First-principles data

cubic IrNiScY (F-43m) / GGA-PBEsol / volume per atom 17.5 Å³/atom